1. monoclinic Co2Ti3Ge4 (C2/m, monoclinic): r²SCAN E_f -0.43 eV atom⁻¹
2. tetragonal MoPtNi2 (I4/mmm, tetragonal): PET-OMat-S (machine-learned potential) atomic volume 13.1 Å^3/atom